{"formula": "substitutionally disordered FCC Cu0.25Pd0.75", "xc": "r2SCAN", "average Bader charge on Pd [e]": -0.09, "average Bader charge on Cu [e]": 0.26}
{"formula": "a random fcc Cu0.75Pd0.25 alloy", "xc": "r2SCAN", "average Bader charge on Pd [e]": -0.30, "average Bader charge on Cu [e]": 0.10}